[vdW-DF2] orthorhombic lanthanum tantalate, Ir at the Ta position, substituted fraction x = 1/4: net spin magnetization integrated over the cell = 2 Bohr magnetons, max. atomic spin moment ms = 1.071 Bohr magnetons